First-principles data

With DFT (r2SCAN), we obtain for Ga$_4$Pt$_3$Ca (P4/mmm) a phonon resistivity ρ$_{ph}$ perpendicular to c at room temperature of 15.80 μΩ-cm, a c-axis electron-phonon resistivity at room temperature of 22.93 μΩ-cm, a λ$_{ep}$ of 0.587 and a mean free path of electrons at room temperature of 6.764 nm.
With DFT (LDA), we obtain for ordered Ge$_{0.25}$Si$_{0.75}$ (Pmma) (-1% [100] uniaxial strain) a calculated E$_g$ (direct) of 0.393 eV.